Calculated properties

- Sn2Ge4Si3C3 (Cm): PBEsol+D3 (remark: doubtful: it includes the strain energy of another functional's geometry) ΔE_mix vs. P3m1 Ge2SiC and P3m1 Sn2SiC 7.981 meV/atom